{"compound": "SrMg₂Zn₂In₂", "space_group": "R-3m, no. 166", "system": "(11-20) surface, 4.6-Å-thick slab", "method": "GAM", "remark": "doubtful", "N(E) within ~0.2 eV of EF [states/eV per atom]": 0.645}
{"compound": "V₃Cr₅", "space_group": "Im-3m, no. 229", "method": "r2SCAN", "N(E) within ~0.4 eV of EF [states/eV per atom]": 0.766}
{"compound": "MgInGaTe₄", "space_group": "I-4, no. 82", "system": "In_Ga× defect, 35-atom host supercell", "method": "B1WC", "computed largest gap near EF [eV]": 2.166, "computed energy of the lowest unoccupied state relative to the highest occupied state [eV]": 2.166}
{"compound": "NiGaF₆", "space_group": "R-3, no. 148", "system": "(10-10) surface, 4.2-Å-thick slab", "method": "PBEsol", "maximum spin magnetic moment on a single atom [μ_B]": 1.965}